DFT results

monoclinic HfO$_2$ in P2$_1$/c, Cu–Y defect pair (Cu$_\text{i}$–Y$_\text{Hf}$), charge -1, spin 1/2, about C1 symmetry, nucleus: Cu with 3 O at 1.94 to 2.19 Å and 4 Hf at 2.57 to 2.75 Å, part of the defect and with the most spin by hybrid DFT (HSE06) (remark: not checked against measurements; this charge is never the stable one) -> C$_Q$(⁶³Cu) -47.4 MHz, EFG asymmetry (V$_{xx}$ − V$_{yy}$)/V$_{zz}$ 0.41